Task: estimate the mBEEF result for a neutral missing Ag atom (V$_{Ag}$) (site 2 of 3) in AlAg$_5$ [P4/mmm] (24-atom cell).
Answer: DOS near E$_F$ (about ±0.4 eV) 0.290 states/eV per atom

Task: estimate the MACE-MPA-0 (machine-learned potential) result for In substituting for Sr in BaSr2AlO4F [I4/mcm] (1 in 8).
Answer: substitution energy E$_{sub}$ 4.41 eV

Q: What does HSE06 give for In3TiSn2O6 [C2/m] (remark: doubtful)?
A: The spin polarisation in the vicinity of the Fermi level is -14.96 %.

Task: estimate the HSE06 result for a (010) slab of Mo$_3$W$_2$Ta$_3$ [Immm] (11.2 Å film) (remark: doubtful).
Answer: DOS near E$_F$ (about ±0.2 eV) 0.483 states/eV per atom

Task: estimate the LDA result for the (110) surface of TiAgAl2 [P4mm] (10.5 Å film) (remark: doubtful: it includes the strain energy of another functional's geometry).
Answer: surface energy γ 1.47 J/m²

Task: estimate the TASK result for S substituting for Cl (next to 1 Mg and 2 Mn) in a sheet of Mg2MnCl6 (1 in 18).
Answer: total spin magnetic moment of the cell 14 μ_B and highest spin moment of any atom 4.621 μ_B

Q: What does optB86b-vdW give for an Ag-for-Ni substitution (Ag$_{Ni}$) (site 3 of 3) in Ni$_4$IrCa$_2$Sb$_3$ [C222] (1 in 12)?
A: The DOS near E$_F$ (about ±0.4 eV) is 0.794 states/eV per atom.

Q: What does r2SCAN give for a (010) slab of AgLaSrSTe$_2$ [Cmcm] (21.6 Å film)?
A: The E$_{vac}$ − E$_{VBM}$ is 4.02 eV.

Q: What does HSE06 give for the (010) surface of CoCu2Al4 [Cm] (4.1 Å film) (remark: doubtful)?
A: The spin polarisation in the vicinity of the Fermi level is 29.54 %.

Q: What does mBEEF give for a thin film exposing the (010) face of Mo$_3$Ti (about 9 Å thick ({110} on the underlying cubic axes), with Ta for the outermost Ti)?
A: The DOS near E$_F$ (about ±0.2 eV) is 0.751 states/eV per atom.

Task: estimate the PBEsol result for BaSrMg12Zn8 [P-6m2].
Answer: K$_0$ 44 GPa

Q: What does PBEsol+DMFT give for an Ag-for-Au substitution (Ag$_{Au}$) in Au$_2$Ti [I4/mmm] (1 in 18)?
A: The max. long-lived d moment (PM state) is 0.423 μ_B and the maximum instantaneous local moment of a d shell is 1.692 μ_B.

Task: estimate the BEEF-vdW result for a Co-for-Au substitution (Co$_{Au}$) in CuAu I (1 in 16) (remark: doubtful: it includes the strain energy of another functional's geometry).
Answer: substitution energy E$_{sub}$ 0.91 eV

Task: estimate the r2SCAN+SOC result for the (100) surface of UBC [Cmcm] (7.2 Å film).
Answer: theoretical band-gap energy 0.00 eV

Q: What does r2SCAN give for a neutral Si vacancy in Ca5InSi2 [Fmmm] (32-atom cell, from the pure elements)?
A: The defect formation enthalpy ΔH$_f$ is 1.55 eV.

Task: estimate the PBEsol result for Zn$_2$AuZr [F$\bar{4}$3m].
Answer: K$_0$ 133 GPa